rVV10 run on HgF (I4/mmm), at 2 GPa (remark: without LO-TO splitting) finished: ω_max(Γ) = 312 cm^-1
PET-OMAD-S (machine-learned potential) run on monoclinic Mg6Ga3Si2Ge (#5), -2.4% (001) biaxial strain (remark: without LO-TO splitting) finished: ω_max(Γ) = 345 cm^-1
PET-OMAD-S (machine-learned potential) run on LiTiPdIn (F-43m) (remark: without LO-TO splitting) finished: ω_max(Γ) = 393 cm^-1
PBEsol run on Ag2ZnCd (I-4m2) (remark: without LO-TO splitting) finished: ω_max(Γ) = 161 cm^-1
SevenNet-0 (machine-learned potential) run on CdZn4S4Se (I-4m2) (remark: without LO-TO splitting) finished: ω_max(Γ) = 284 cm^-1
PBEsol run on orthorhombic Pt2CuAl (#65) (remark: without LO-TO splitting) finished: ω_max(Γ) = 282 cm^-1
r²SCAN run on orthorhombic BaCu2HfS4 (#23), under uniaxial strain of +2.4% in the [100] direction, other dimensions fixed (remark: without LO-TO splitting) finished: ω_max(Γ) = 355 cm^-1
r²SCAN run on MgGa2Ge (P4/mmm) (remark: doubtful: it relaxed to a cell whose proportions differ from the given one's by over 8%; without LO-TO splitting) finished: ω_max(Γ) = 239 cm^-1
r²SCAN run on LiCdPS4 (I-4), on the lattice of LiCdPSe4 (remark: without LO-TO splitting) finished: ω_max(Γ) = 517 cm^-1
r2SCAN+D4 run on rhombohedral BaMg2As2O8 (#148), P = 3 GPa (remark: without LO-TO splitting) finished: ω_max(Γ) = 922 cm^-1
LDA run on tetragonal manganese diantimonide (#140) (remark: without LO-TO splitting) finished: ω_max(Γ) = 199 cm^-1
rVV10 run on monoclinic HfZrS2Te2 (#8), -1% (100) biaxial strain (remark: without LO-TO splitting) finished: ω_max(Γ) = 298 cm^-1